Computed values

Mg2Cd4Se3Te3 (No. 8) / CAM-B3LYP / calculated largest energy gap near the Fermi level 3.889 eV / calculated ε(lowest unoccupied) − ε(highest occupied) 3.889 eV
(001) ScGa2AlO6 surface (No. 15), 10.3 Å film / r2SCAN+rVV10 / surface energy σ 1.7 J/m^2
Ni2AuSn2 (P3m1), neutral Ni-on-Au antisite, 30-atom cell / PBEsol / mean density of states in a window of roughly ±0.4 eV centred on EF 0.428 states/eV per atom
Ge2ZrF8 (No. 12), two-dimensional crystal, 2 layers / r2SCAN+rVV10 (remark: doubtful) / average electron effective mass 4.35 mₑ